Calculated properties

When Au substituting for Rh in Rh3Pt [Pm-3m] (1 in 24) is calculated with r2SCAN, the electronic density of states near the Fermi level (within about 0.4 eV) is 1.471 states/eV per atom.

When a neutral tantalum vacancy (Vac_Ta) in vanadium tantalum oxide VTaO₄ [I4̄m2] (30-atom supercell) is calculated with r²SCAN+D3(BJ), the electronic density of states near the Fermi level (within about 0.4 eV) is 0.145 states/eV per atom, the near-E_F spin polarization is 90.10 %, the cell spin magnetic moment is 5 Bohr magnetons and the maximum site-projected spin moment is 1.623 Bohr magnetons.

When a gold-on-platinum substitution (Au_Pt) (9-fold site) in lanthanum platinum boride LaPt₃B [P4mm] (with 8.33% gold) is calculated with HSE06, the electronic density of states near the Fermi level (within about 0.4 eV) is 0.258 states/eV per atom.

We ran r2SCAN on Ge2C [P21] and found that its electronic density of states near the Fermi level (within about 0.4 eV) is 0.093 states/eV per atom.

We ran HISS on Ag substituting for Ti in HfTiMoSi6 [P2] (1 in 4) and found that its electronic density of states near the Fermi level (within about 0.4 eV) is 0.228 states/eV per atom.

We ran r²SCAN+rVV10 on Nb₃Si₅C₈ [P3m1] and found that its electronic density of states near the Fermi level (within about 0.4 eV) is 0.322 states/eV per atom.

We ran optB88-vdW on a neutral hafnium vacancy (V_Hf) in hafnium aluminum nitride Hf₂AlN [R3̄m] (28-atom supercell) and found that its electronic density of states near the Fermi level (within about 0.4 eV) is 0.336 states/eV per atom.

When a neutral yttrium-on-platinum antisite (Y_Pt) in YRhPt₂ intermetallic [P4/mmm] (32-atom supercell) is calculated with PBEsol, the electronic density of states near the Fermi level (within about 0.4 eV) is 0.727 states/eV per atom.

We ran MS0 on the tantalum tungsten silicide TaWSi [Pnma] and found that its electronic density of states near the Fermi level (within about 0.4 eV) is 0.584 states/eV per atom.

When a neutral magnesium vacancy (V_Mg) (site 1 of 2) in magnesium hafnium tantalum nitride Mg₃Hf₂TaN₆ [C2/m] (36-atom supercell) is calculated with PBEsol, the electronic density of states near the Fermi level (within about 0.4 eV) is 0.099 states/eV per atom.

We ran vdW-DF2 on BaCaLaN2 [P2/m] and found that its electronic density of states near the Fermi level (within about 0.4 eV) is 0.290 states/eV per atom and its E_mix (ref. Ca₂LaN₂ and Ba₂LaN₂, both R3̄m) is 2.097 meV/atom.

We ran HSE12s on RhNi3Ag2 [P1] (remark: doubtful: the cells may differ in a second way, such as a distortion that only some of them made, so their differences needn't come from the stated change) and found that its electronic density of states near the Fermi level (within about 0.4 eV) is 0.253 states/eV per atom, its near-E_F spin polarization is -13.79 % and its maximum site-projected spin moment is 1.059 Bohr magnetons.